Calculated properties

CaAg2Sn (P4/mmm, tetragonal) by PBEsol => wavenumber of the lowest-lying optical phonon at the Brillouin zone centre (negative if imaginary) 52.33 cm^-1
Ta2W2S7Se (P3m1, trigonal) by r²SCAN+rVV10 => wavenumber of the lowest-lying optical phonon at the Brillouin zone centre (negative if imaginary) 17.88 cm^-1
Ba4AsCl5 (Immm) by PBEsol => wavenumber of the lowest-lying optical phonon at the Brillouin zone centre (negative if imaginary) 41.59 cm^-1, average electronic part of the relative permittivity 3.958, polarization-averaged long-wavelength refractive index 1.990
Al4Sb3As (R-3m, rhombohedral), at 6 GPa by PET-MAD-S 1.6 (machine-learned potential) => wavenumber of the lowest-lying optical phonon at the Brillouin zone centre (negative if imaginary) 68.22 cm^-1
Zn2HgAsI3 (Pm, monoclinic), +1.6% biaxial strain in the (010) plane by HSE06 => wavenumber of the lowest-lying optical phonon at the Brillouin zone centre (negative if imaginary) 24.74 cm^-1
MgHgZn2S4 (P3m1) by r2SCAN => wavenumber of the lowest-lying optical phonon at the Brillouin zone centre (negative if imaginary) 27.24 cm^-1, orientation-averaged phonon thermal conductivity at 300 K 3.584 W/(m K), lattice thermal conductivity κ_⊥ (normal to c) at 300 K 4.731 W/(m K), isotopically pure lattice thermal conductivity κ_pure at 300 K, averaged over x, y and z 3.689 W/(m K)
Cs2TlVSe4 (I-42m, tetragonal) by PBEsol => wavenumber of the lowest-lying optical phonon at the Brillouin zone centre (negative if imaginary) 31.55 cm^-1, average electronic part of the relative permittivity 5.994, polarization-averaged long-wavelength refractive index 2.448
CoNiO3 (R-3, rhombohedral) by PBEsol => wavenumber of the lowest-lying optical phonon at the Brillouin zone centre (negative if imaginary) 226.1 cm^-1
TaWSe3Te (P3m1, trigonal) by rVV10 => wavenumber of the lowest-lying optical phonon at the Brillouin zone centre (negative if imaginary) 18.40 cm^-1
Au3Sn6BiSb2 (C2/m) by PET-OMat-S (machine-learned potential) => wavenumber of the lowest-lying optical phonon at the Brillouin zone centre (negative if imaginary) 46.32 cm^-1
Ca3SeTe2 (Immm, orthorhombic) by rev-vdW-DF2 => wavenumber of the lowest-lying optical phonon at the Brillouin zone centre (negative if imaginary) 77.40 cm^-1
Mg2CdZnO4 (P-42m, tetragonal) by PBEsol+U => wavenumber of the lowest-lying optical phonon at the Brillouin zone centre (negative if imaginary) 106.9 cm^-1, average electronic part of the relative permittivity 4.104, polarization-averaged long-wavelength refractive index 2.026